Q: What does HSE06 give for a Si dangling bond (backed by two Si and one Ge, a model of the Pb1 centre) near the interface of SiO2 on Si0.75Ge0.25(001) strained to Si (1.0 Å into the Si0.75Ge0.25 from interface 1, total charge 0, reaction: Si• + HCl → Si-Cl + H) (remark: one path at one site in one model; not checked against measurements)?
A: The energy change of the reaction (products minus reactants) is 1.29 eV.

Q: What does HSE06 give for a Si dangling bond (backed by two Si and one O) near the interface of HfSiO4 on Si(001) (0.6 Å into the Si from interface 2, the lower (001) face of Si against HfSiO4, total charge 0, reaction: Si• + HF → Si-F + H) (remark: one path at one site in one model; the released atom ends up bonded, not free; an end point may not be fully relaxed; the path dips below its start; not checked against measurements)?
A: The energy change of the reaction (products minus reactants) is -0.65 eV.

Q: What does HISS give for normal Hf-O bond near the interface of a-HfO₂ on a-InGaZn₄O₇ (0.9 Å into the amorphous HfO2 from interface 1, total charge 0, reaction: Hf-O + H2 → Hf-H + H-O) (remark: one path at one site in one model; an end point may not be fully relaxed; the path dips below its start; not checked against measurements)?
A: The energy change of the reaction (products minus reactants) is 0.02 eV.

Task: estimate the r2SCAN+rVV10 result for normal Hf-O bond near the interface of a-HfO₂ on a-InGa₃Zn₂O₈ (1.6 Å into the amorphous HfO2 from interface 2, total charge 0, reaction: Hf-O + HF → Hf-F + H-O) (remark: one path at one site in one model; the start was held apart, and is no minimum; not checked against measurements).
Answer: energy change of the reaction (products minus reactants) -1.10 eV

Q: What does RPBE give for an N dangling bond (backed by three Ga) near the interface of SiO2 on the polar faces of GaN (1.0 Å into the GaN from interface 2, the N face, (000-1), of GaN against SiO2, total charge 0, reaction: N• + H2 → N-H + H) (remark: one path at one site in one model; the reactants have a lower arrangement; the products have a lower arrangement; not checked against measurements)?
A: The energy change of the reaction (products minus reactants) is -0.45 eV.

Q: What does r2SCAN give for oxygen vacancy near the a-Al₂O₃/a-InGaZnO₄ interface (1.4 Å into the amorphous Al2O3 from interface 2, total charge +2, reaction: H in the O vacancy + H on a nearby anion → the vacancy + H2) (remark: one path at one site in one model; the start differs between HSE06 and r2SCAN; the end differs between HSE06 and r2SCAN; not checked against measurements)?
A: The energy change of the reaction (products minus reactants) is 0.45 eV.

Task: estimate the RPBE result for O vacancy close to the Si(001)/Si₄O₅N₂ interface (0.3 Å into the amorphous Si4O5N2 from interface 1, total charge 0, reaction: Si-Si + H2O → Si-OH + H-Si) (remark: one path at one site in one model; an end point may not be fully relaxed; the path dips below its start; the path dips below its end; not checked against measurements).
Answer: energy change of the reaction (products minus reactants) -0.27 eV

Task: estimate the r2SCAN+rVV10 result for regular Si–Si pair bond in the near-interface region of SiO₂ on Si(001) (0.2 Å into the amorphous SiO2 from interface 2, total charge 0, reaction: Si-Si + H2 → Si-H + H-Si) (remark: one path at one site in one model; not checked against measurements).
Answer: energy change of the reaction (products minus reactants) 0.27 eV

Q: What does r2SCAN+rVV10 give for an N DB with two Si back bonds near the Si₃N₄/(001) Si interface (4.1 Å into the amorphous Si3N4 from interface 2, total charge 0, reaction: N• + H2 → N-H + H) (remark: one path at one site in one model; the start was held apart, and is no minimum; the H2 is bound to the site; the released atom ends up bonded, not free; a carrier stays in the bands, so the reacting atoms have another charge; not checked against measurements)?
A: The energy change of the reaction (products minus reactants) is -0.82 eV.

Q: What does r2SCAN give for a regular As-As bond near the Al₂O₃/As-terminated GaAs(001) interface (1.0 Å into the GaAs from interface 1, the upper As-terminated (001) face of GaAs against Al2O3, total charge 0, reaction: As-As + H2O → As-OH + H-As) (remark: one path at one site in one model; an end point may not be fully relaxed; not checked against measurements)?
A: The energy change of the reaction (products minus reactants) is 1.26 eV.

Q: What does r2SCAN give for an As dangling bond (backed by one Al, one Ga and one In) near the interface of Al2O3 on As-terminated In0.5Ga0.5As(001) (1.0 Å into the In0.5Ga0.5As from interface 2, the lower As-terminated (001) face of In0.5Ga0.5As against Al2O3, total charge +1, reaction: As-H + H in a bond of the channel → bare As + H2) (remark: one path at one site in one model; the bonds that change differ from those named; not checked against measurements)?
A: The energy change of the reaction (products minus reactants) is 1.26 eV.

Task: estimate the r2SCAN result for a regular Si-O bond near the interface of amorphous SiO2 on amorphous InGaZnO4 (model 2) (2.1 Å into the amorphous SiO2 from interface 1, total charge 0, reaction: Si-O + a free H atom → Si• + H-O) (remark: one path at one site in one model; an end point may not be fully relaxed; the path dips below its end; not checked against measurements).
Answer: energy change of the reaction (products minus reactants) 0.39 eV

Q: What does r2SCAN give for an N dangling bond (backed by two Si) near the interface of Si2N2O on Si(001) (0.9 Å into the amorphous Si2N2O from interface 1, total charge +1, reaction: N-H + H in a bond of the channel → bare N + H2) (remark: one path at one site in one model; an end point may not be fully relaxed; not checked against measurements)?
A: The energy change of the reaction (products minus reactants) is 0.55 eV.

Q: What does RPBE give for a regular Si-N bond near the interface of nitrided SiO2 on 4H-SiC(11-20) (0.8 Å into the 4H-SiC from interface 1, total charge 0, reaction: among the atoms of Si-N + H2O, a step that breaks Si-O and O-H and forms Si-O, Si-O and N-H) (remark: one path at one site in one model; not checked against measurements)?
A: The energy change of the reaction (products minus reactants) is 0.63 eV.

Task: estimate the HISS result for a silicon dangling bond back-bonded to three silicon atoms near the interface of Al₂O₃ with Si(001) (0.9 Å into the Si from interface 1, the upper (001) face of Si against Al2O3, total charge 0, reaction: Si• + HF → Si-F + H) (remark: one path at one site in one model; the start was held apart, and is no minimum; the released atom ends up bonded, not free; the path dips below its start; not checked against measurements).
Answer: energy change of the reaction (products minus reactants) 0.14 eV

Task: estimate the HISS result for near-interface regular oxygen atom, a-HfO₂ on a-InGaZnO₄ (2.0 Å into the amorphous InGaZnO4 from interface 2, total charge +1, reaction: O-H → H on another O, sought towards the channel's middle) (remark: one path at one site in one model; may include a change elsewhere in the stack; not checked against measurements).
Answer: energy change of the reaction (products minus reactants) -0.60 eV

Q: What does r2SCAN give for a regular Al-O bond near the interface of Al2O3 on GaN(0001) (1.6 Å into the amorphous Al2O3 from interface 1, the Ga face, (0001), of GaN against Al2O3, total charge 0, reaction: Al-O + H2O → Al-OH + H-O) (remark: one path at one site in one model; the bonds that change differ from those named; not checked against measurements)?
A: The energy change of the reaction (products minus reactants) is 0.52 eV.

Task: estimate the r2SCAN+rVV10 result for a Ge dangling bond (backed by two Ge and one O) near the interface of Al2O3 on Ge(001) (0.3 Å into the Ge from interface 2, the lower (001) face of Ge against Al2O3, total charge 0, reaction: Ge• + H2 → Ge-H + H) (remark: one path at one site in one model; the released atom ends up bonded, not free; an end point may not be fully relaxed; the path dips below its start; not checked against measurements).
Answer: energy change of the reaction (products minus reactants) 0.30 eV

Q: What does r2SCAN give for oxygen vacancy near the a-Al₂O₃/a-In₃GaZn₂O₈ interface (1.4 Å into the amorphous Al2O3 from interface 2, total charge +2, reaction: H in the O vacancy + H on a nearby anion → the vacancy + H2) (remark: one path at one site in one model; the reactants have a lower arrangement; the products have a lower arrangement; not checked against measurements)?
A: The energy change of the reaction (products minus reactants) is 0.75 eV.

Task: estimate the HSE06 result for an O vacancy near the interface of amorphous ZrO2 on amorphous SiO2 (1.2 Å into the amorphous ZrO2 from interface 1, total charge +2, reaction: H in the O vacancy + H on a nearby anion → the vacancy + H2) (remark: one path at one site in one model; an end point may not be fully relaxed; not checked against measurements).
Answer: energy change of the reaction (products minus reactants) -0.58 eV

Task: estimate the HSE06 result for an In dangling bond (backed by two P and one O) near the interface of Al2O3 on In-terminated InP(001) (0.5 Å into the InP from interface 1, the upper cation-terminated (001) face of InP against Al2O3, total charge +1, reaction: In-H + H on an anion → bare In + H2) (remark: one path at one site in one model; an end point may not be fully relaxed; not checked against measurements).
Answer: energy change of the reaction (products minus reactants) 0.27 eV

Task: estimate the HISS result for missing O atom near the interface of an Al₂O₃ film on Al₀.₂₅Ga₀.₇₅N(0001) (0.8 Å into the amorphous Al2O3 from interface 1, the Ga face, (0001), of Al0.25Ga0.75N against Al2O3, total charge 0, reaction: the O vacancy + H2 → 2 H on its cations) (remark: one path at one site in one model; an end point may not be fully relaxed; the path dips below its end; the products have a lower arrangement; not checked against measurements).
Answer: energy change of the reaction (products minus reactants) -0.44 eV

Q: What does HSE06 give for oxygen vacancy near the a-ZrO₂/a-Al₂O₃ interface (1.8 Å into the amorphous ZrO2 from interface 1, total charge +1, reaction: H in the O vacancy → the vacancy + H on a nearby anion) (remark: one path at one site in one model; an end point may not be fully relaxed; the path dips below its start; the products have a lower arrangement; not checked against measurements)?
A: The energy change of the reaction (products minus reactants) is 2.92 eV.

Task: estimate the r2SCAN result for normal Si-O bond near the interface of a-La₂O₃ on a-SiO₂ (2.7 Å into the amorphous SiO2 from interface 1, total charge 0, reaction: Si-O + H2O → Si-OH + H-O) (remark: one path at one site in one model; not checked against measurements).
Answer: energy change of the reaction (products minus reactants) -1.59 eV